Ti diffusion along the Σ5 (210)[001] symmetric tilt grain boundary in fcc Cu
functional: GGA-PBEsol
remark: the same calculation in r2SCAN missed its lab check
migration barrier of the pair of substitutional Ti and a vacancy on Cu sites (along [001]): 1.02 eV
migration barrier of the Ti interstitial or interstitialcy (along [001]): 1.43 eV
migration barrier of the Ti interstitial or interstitialcy (along [1-20]): 1.43 eV